We ran r2SCAN meta-GGA on YMgCu<sub>4</sub> (#186) and found that its volumetric mass density is 6.63 g cm⁻³, its energy relative to competing phases is -34 meV/atom, its cohesive energy (E<sub>coh</sub>) is 3.79 eV per atom and its total density of states (TDOS) at E<sub>F</sub> is 0.54 per eV per atom.
When Ni<sub>6</sub>MoO<sub>9</sub> (#148) is calculated with r²SCAN+U, the volumetric mass density is 6.14 g cm⁻³ and the energy relative to competing phases is 112 meV/atom.
When Ta<sub>7</sub>Si (#63) is calculated with r2SCAN meta-GGA, the volumetric mass density is 15.29 g cm⁻³, the energy relative to competing phases is 61 meV/atom, the cohesive energy (E<sub>coh</sub>) is 7.73 eV per atom and the total density of states (TDOS) at E<sub>F</sub> is 0.88 per eV per atom.
When ThOsTa<sub>2</sub>O<sub>3</sub> (#67) is calculated with r2SCAN meta-GGA, the volumetric mass density is 13.33 g cm⁻³, the energy relative to competing phases is 159 meV/atom, the cohesive energy (E<sub>coh</sub>) is 7.90 eV per atom and the total density of states (TDOS) at E<sub>F</sub> is 0.16 per eV per atom.
When LaCr3As3 (C2/c) is calculated with r²SCAN+rVV10, the volumetric mass density is 6.49 g cm⁻³, the energy relative to competing phases is 100 meV/atom, the cohesive energy (E<sub>coh</sub>) is 4.18 eV per atom and the total density of states (TDOS) at E<sub>F</sub> is 0.39 per eV per atom.
We ran r2SCAN meta-GGA on Ti<sub>3</sub>ZnC<sub>2</sub> MAX phase and found that its volumetric mass density is 5.14 g cm⁻³, its energy relative to competing phases is 31 meV/atom, its cohesive energy (E<sub>coh</sub>) is 5.90 eV per atom and its total density of states (TDOS) at E<sub>F</sub> is 0.33 per eV per atom.
When Zr<sub>6</sub>CoIn<sub>2</sub> (#189) is calculated with r2SCAN meta-GGA, the volumetric mass density is 7.15 g cm⁻³, the energy relative to competing phases is 23 meV/atom, the cohesive energy (E<sub>coh</sub>) is 5.15 eV per atom and the total density of states (TDOS) at E<sub>F</sub> is 0.84 per eV per atom.
We ran r2SCAN meta-GGA on AlB2-type MoB<sub>2</sub> and found that its volumetric mass density is 7.45 g cm⁻³, its energy relative to competing phases is 178 meV/atom, its cohesive energy (E<sub>coh</sub>) is 6.28 eV per atom and its total density of states (TDOS) at E<sub>F</sub> is 0.49 per eV per atom. Experiment gives it a density of 7.8 g/cm³ (hexagonal) and a cohesive energy of 6.55 eV per atom (hexagonal, atomization energy from thermochemical data at 298 K).
We ran r2SCAN meta-GGA on Pd<sub>13</sub>Te<sub>3</sub> (#227) and found that its volumetric mass density is 11.22 g cm⁻³, its energy relative to competing phases is 9 meV/atom, its cohesive energy (E<sub>coh</sub>) is 3.97 eV per atom and its total density of states (TDOS) at E<sub>F</sub> is 0.54 per eV per atom.
When SrLa2NiTe5 (P21/m) is calculated with r2SCAN meta-GGA, the volumetric mass density is 6.49 g cm⁻³, the energy relative to competing phases is 127 meV/atom, the cohesive energy (E<sub>coh</sub>) is 4.27 eV per atom and the total density of states (TDOS) at E<sub>F</sub> is 0.18 per eV per atom.
We ran r²SCAN+U on RhVOF<sub>4</sub> (#2) and found that its volumetric mass density is 4.87 g cm⁻³ and its energy relative to competing phases is 23 meV/atom.
When tetragonal Ag₂CuSbO₄ (P4₁22) is calculated with r²SCAN+rVV10, the volumetric mass density is 7.35 g cm⁻³, the energy relative to competing phases is 125 meV/atom, the cohesive energy (E<sub>coh</sub>) is 3.90 eV per atom and the total density of states (TDOS) at E<sub>F</sub> is 0.08 per eV per atom.
When La<sub>2</sub>In<sub>3</sub>N<sub>5</sub> (#31) is calculated with r2SCAN meta-GGA, the volumetric mass density is 6.79 g cm⁻³, the energy relative to competing phases is 8 meV/atom, the cohesive energy (E<sub>coh</sub>) is 4.56 eV per atom and the total density of states (TDOS) at E<sub>F</sub> is 0.01 per eV per atom.
We ran r²SCAN+rVV10 on ordered AlSb<sub>0.8</sub>P<sub>0.2</sub> (#115) and found that its volumetric mass density is 3.98 g cm⁻³, its energy relative to competing phases is 36 meV/atom and its cohesive energy (E<sub>coh</sub>) is 3.64 eV per atom.
We ran r2SCAN meta-GGA on Hf5Ti2B2 (Cmc21) and found that its volumetric mass density is 10.93 g cm⁻³, its energy relative to competing phases is 51 meV/atom, its cohesive energy (E<sub>coh</sub>) is 6.30 eV per atom and its total density of states (TDOS) at E<sub>F</sub> is 0.51 per eV per atom.
We ran r²SCAN+rVV10 on ZnAl2SnO5 (C2/m) and found that its volumetric mass density is 5.19 g cm⁻³, its energy relative to competing phases is 62 meV/atom and its cohesive energy (E<sub>coh</sub>) is 5.54 eV per atom.
When ordered Ba<sub>0.75</sub>Ca<sub>0.25</sub>O (#38) is calculated with r2SCAN meta-GGA, the volumetric mass density is 5.34 g cm⁻³, the energy relative to competing phases is 103 meV/atom and the cohesive energy (E<sub>coh</sub>) is 5.22 eV per atom.
When La4CuP4O (Cm) is calculated with r²SCAN+rVV10, the volumetric mass density is 5.41 g cm⁻³, the cohesive energy (E<sub>coh</sub>) is 5.64 eV per atom and the total density of states (TDOS) at E<sub>F</sub> is 0.043 per eV per atom.
We ran r²SCAN+U on Ti<sub>3</sub>SiO<sub>8</sub> (#15) and found that its volumetric mass density is 4.35 g cm⁻³ and its energy relative to competing phases is 69 meV/atom.
When Sr<sub>2</sub>GeO<sub>3</sub> (#14) is calculated with r2SCAN meta-GGA, the volumetric mass density is 4.98 g cm⁻³, the energy relative to competing phases is 11 meV/atom and the cohesive energy (E<sub>coh</sub>) is 5.25 eV per atom.
We ran r2SCAN meta-GGA on Mg<sub>2</sub>CrH<sub>8</sub> (#121) and found that its volumetric mass density is 2.19 g cm⁻³, its energy relative to competing phases is 10 meV/atom and its cohesive energy (E<sub>coh</sub>) is 2.47 eV per atom.
We ran r²SCAN+U on AuV<sub>3</sub>O<sub>6</sub> (#36) and found that its volumetric mass density is 6.71 g cm⁻³, its energy relative to competing phases is 36 meV/atom and its total density of states (TDOS) at E<sub>F</sub> is 0.11 per eV per atom.
We ran r²SCAN+rVV10 on YBiSnO6 (P321) and found that its volumetric mass density is 7.08 g cm⁻³, its energy relative to competing phases is 39 meV/atom and its cohesive energy (E<sub>coh</sub>) is 5.19 eV per atom.
When LaGaO<sub>2</sub> (#166) is calculated with r2SCAN meta-GGA, the volumetric mass density is 5.59 g cm⁻³, the energy relative to competing phases is 85 meV/atom, the cohesive energy (E<sub>coh</sub>) is 5.81 eV per atom and the total density of states (TDOS) at E<sub>F</sub> is 0.09 per eV per atom.